First-principles data

formula	space group	system	theory	result	lab value
CaFCl	P4/nmm	-0.75% biaxial strain in the (001) plane	DFT (LDA)	lowest optical phonon frequency at Γ (imaginary shown as negative) 155.1 cm-1; average electronic part of the relative permittivity 3.262; orientationally averaged refractive index in the long-wavelength limit 1.806; double refraction (ne − no) -0.034	unstrained CaFCl (rorisite, P4/nmm): refractive index 1.668 (at 589 nm, in the basal plane)
Na2SO	P31m	-	MACE-MPA-0 (machine-learned potential)	lowest optical phonon frequency at Γ (imaginary shown as negative) 47.39 cm-1	-
hcp Cu	P63/mmc	+3% (11-20) biaxial strain	GFN1-xTB (tight binding)	lowest optical phonon frequency at Γ (imaginary shown as negative) 51.05 cm-1	-
AlSb	R-3m	pressurized to 4 GPa	DFT-PBEsol	lowest optical phonon frequency at Γ (imaginary shown as negative) 74.80 cm-1	-